tetragonal Co2 Pt3 Si10 in I4/mmm, #139 was studied in r2SCAN, where its lattice constant a equals 3.860 Å, its lattice constant c equals 29.06 Å, its density equals 7.547 g/cm³, its mean distance to the nearest neighbour equals 2.373 Å, its shortest distance from Si to its first shell of neighbours equals 2.313 Å and its longest distance from Si to its first shell of neighbours equals 2.729 Å.